[r2SCAN] (110)-oriented ScHfIr2 surface (space group P4/mmm), 8.8 Å film: calculated E_g = 0.00 eV
[HISS] Mo2RuCu (space group P4mm), (110) surface, 9.0 Å film: work function Φ = 4.82 eV
[rVV10] 1T-HfS2, Er substitutional on Hf (Er(Hf)), 1 in 9 (remark: doubtful): total spin magnetic moment of the cell = 2.888 μB, largest atomic spin magnetic moment = 2.813 μB
[WC] Ta2W3MoN6 (space group P3m1), neutral N vacancy (V(N)) (next to 4 W), 48-atom cell: density of states within about 0.4 eV of the Fermi energy = 0.573 states/eV per atom
[HSE06] (100)-oriented PuOBr surface (space group P4/nmm), 4.0 Å film: valence band maximum below the vacuum level = 5.54 eV
[r2SCAN+D3(BJ)-ATM+SOC] TaW3N4 (space group Pmm2), neutral H interstitial (H(i)), 32-atom cell: density of states within about 0.4 eV of the Fermi energy = 0.400 states/eV per atom
[HSE06] Sc3TlB (space group R-3m): density of states within about 0.4 eV of the Fermi energy = 0.639 states/eV per atom
[r2SCAN] MoNiGe (space group Pnma): calculated E_g = 0.00 eV